Simulation summary

At the HSE06-D3(BJ)//r²SCAN+rVV10 with a ωB97M-V cluster correction level, the reaction O-H* + Co(EtCp)2 → O-Co(EtCp)* + EtCpH (first ligand exchange) on α-cristobalite SiO2(101) with 4.9 single Si-OH groups per nm² (1.63 nm² supercell) (remark: not checked against measurements) shows an adsorption energy before reaction, E(adsorbed) − E(separated) of -0.95 eV and an energy of the adsorbed products relative to the separated reactants, before desorption of -0.21 eV.